[BEEF-vdW] Y2TeSe (space group No. 160) (remark: doubtful: the average over energy may be far from the value at the Fermi level itself, and can even change the other way): DOS within ~0.4 eV of E_F = 0.378 states/eV per atom
[PBEsol] Co2FeHf3 (space group No. 164), neutral point defect V_Fe, 36-site supercell: DOS within ~0.4 eV of E_F = 0.762 states/eV per atom, spin polarization near E_F = 14.47 %, total magnetic moment per cell = 9.776 Bohr magnetons, largest on-site spin moment = 0.913 Bohr magnetons
[HSE06] Mg3Y2Co2 (space group Cmmm), (100) surface, 5.6 Å film: DOS within ~0.2 eV of E_F = 0.545 states/eV per atom
[HSE06] ilmenite-type MgGeO3 (space group R-3): average electron effective mass = 0.35 mₑ
[PBEsol+DMFT] TaNiSi (space group R-3m), (10-11) surface, 6.6 Å film: largest long-lived d-shell local moment in the paramagnetic state = 0.060 Bohr magnetons, instantaneous d-shell moment (maximum over sites) = 1.031 Bohr magnetons, effective mass enhancement = 1.075
[HSE06] CuMgP (space group No. 186), (10-10) slab, d_slab = 3.4 Å: vacuum work function = 3.90 eV
[PBEsol] CoPdO2 delafossite, point defect Rh_Pd, 1-in-7 replacement: energy of substitution = 0.24 eV
[HSE06] InAuSb (space group No. 156): DOS within ~0.2 eV of E_F = 0.466 states/eV per atom, mean Fermi speed = 11.04 10⁵ m/s
[r2SCAN] Cd3AlPd12 (space group No. 229): V/N = 15.6 Å3/atom
[WC] Y3As2Bi (space group No. 164), neutral point defect V_Bi, 24-site supercell: DOS within ~0.4 eV of E_F = 0.338 states/eV per atom
[r2SCAN] GaSrSb (space group No. 62), (110) slab, d_slab = 8.3 Å: surface energy = 0.62 J/m^2
[HSE06] FePtO2 (space group No. 166), (11-20) slab, d_slab = 6.9 Å: calculated electronic band gap = 0.00 eV